## H1 K4 P1 [C2/c]
r2SCAN+rVV10 shifted to the HSE06 gap results
long-wavelength limit of the optical refractive index n∞: 2.31
ε∞: 5.33
real part of the complex refractive index at 589 nm: 2.19
static electronic birefringence: 0.216
birefringence at 589 nm: 0.488
E_onset (direct absorption, α = 1/μm): 1.30 eV